Calculations on an isolated pair of neutral Os and Ir atoms (lowest electronic state found, relative to the separate atoms) with scalar-relativistic PBE0 (remark: not checked against measurements; lacks spin-orbit coupling, which matters here) yield an interatomic potential energy U(r) at r = 1.8 Å of 0.218 eV and an interatomic potential energy U(r) at r = 2 Å of -2.911 eV. With scalar-relativistic Hartree-Fock, we obtain for an isolated Lu⁰–Lu⁰ atom pair (lowest electronic state found, relative to the separated-atom limit) (remark: not checked against measurements) an interatomic potential energy U(r) at r = 1.5 Å of 31.20 eV, an interatomic potential energy U(r) at r = 1.6 Å of 21.71 eV, an interatomic potential energy U(r) at r = 1.8 Å of 10.71 eV, an interatomic potential energy U(r) at r = 2 Å of 5.306 eV, an interatomic potential energy U(r) at r = 2.2 Å of 2.624 eV and an interatomic potential energy U(r) at r = 2.4 Å of 1.013 eV. Calculations on an isolated pair of neutral Re and Os atoms (lowest electronic state found, relative to the separate atoms) with scalar-relativistic LDA (remark: not checked against measurements; lacks spin-orbit coupling, which matters here) yield an interatomic potential energy U(r) at r = 1.8 Å of -4.360 eV and an interatomic potential energy U(r) at r = 2 Å of -6.395 eV. With scalar-relativistic r2SCAN, we obtain for a single gas-phase pair of neutral Lu and Hg atoms (lowest electronic state found, relative to the separated-atom limit) (remark: not checked against measurements) an interatomic potential energy U(r) at r = 2.8 Å of -0.320 eV. With scalar-relativistic r2SCAN, we obtain for a single gas-phase pair of neutral Re and Tl atoms (lowest electronic state found, relative to the separated-atom limit) (remark: not checked against measurements; lacks spin-orbit coupling, which matters here) an interatomic potential energy U(r) at r = 1.2 Å of 143.3 eV, an interatomic potential energy U(r) at r = 1.3 Å of 94.75 eV, an interatomic potential energy U(r) at r = 1.4 Å of 63.27 eV, an interatomic potential energy U(r) at r = 1.5 Å of 41.95 eV, an interatomic potential energy U(r) at r = 1.6 Å of 27.80 eV and an interatomic potential energy U(r) at r = 1.8 Å of 11.40 eV. Calculations on an isolated pair of neutral Lu and Pb atoms (lowest electronic state found, relative to the separate atoms) with scalar-relativistic PBE0 (remark: not checked against measurements; lacks spin-orbit coupling, which matters here) yield an interatomic potential energy U(r) at r = 2 Å of 4.831 eV, an interatomic potential energy U(r) at r = 2.2 Å of 0.995 eV, an interatomic potential energy U(r) at r = 2.4 Å of -0.834 eV and an interatomic potential energy U(r) at r = 2.6 Å of -1.699 eV.